First-principles data

The (001) surface of CsMnF4 (P4/n) (ending in half a plane of Cs over Cs) was studied in r²SCAN+U, where its E_SS − E_V (filled surface states) equals 0.10 eV and its mean tensile surface stress (τ_11 + τ_22)/2 equals -0.8 N/m.
Within DFT (r2SCAN), the (100) surface of half-Heusler HfPdSn (F-43m) (ending in half a plane of Pd over HfSn) is found to have a mean tensile surface stress (τ_11 + τ_22)/2 of 1.9 N/m.
The (010) face of CrInBi₂O₆ (P2₁/c) (outermost layer O, subsurface O and BiO) was studied in r²SCAN+U, where its energy of the lowest unoccupied surface state below the CBM equals 0.12 eV and its mean tensile surface stress (τ_11 + τ_22)/2 equals 1.8 N/m.
Interstitial Se in In₂TeSe₂ (I4₁md) was studied in hybrid DFT (HSE06) (remark: further charges may be stable), where its transition level (0/2-) above E_v equals 2.08 eV and its transition level (0/2-) below E_c equals 0.12 eV.